Calculated properties

ordered CuTlSi₀.₅Ge₀.₅Se₄ (#5) | r2SCAN | average nearest-neighbor distance at the 4-coordinate Tl site 2.705 Å
InK₂Sb₂Tl (#8) | HSE06 | average nearest-neighbor distance at the 4-coordinate Tl site 3.046 Å